DFT results

cubic SiC (3C, F-43m) with 3.7% of the carbon atoms replaced by gallium (1.8×10²¹ cm⁻³), neutral dopants in a periodic supercell, undoped r2SCAN lattice parameters, without SOC | TASK on r2SCAN geometries (remark: not checked against measurements; the valence band edge is ill-defined) | calculated mean energy of the lowest minority-spin impurity band in the gap (above the valence band edge) 0.70 eV | calculated bottom of the lowest minority-spin impurity band in the gap (above the valence band edge) 0.23 eV | calculated top of the lowest minority-spin impurity band in the gap (above the valence band edge) 1.81 eV | filling of the lowest minority-spin impurity band in the gap 95 % | share on Ga of the lowest minority-spin impurity band in the gap 33 % | share on Ga's neighbors of the lowest minority-spin impurity band in the gap 29 %